Simulation summary

radium magnesium bismuth hydride (RaMgBiH) (P3m1) by HSE06 → calculated band gap 1.99 eV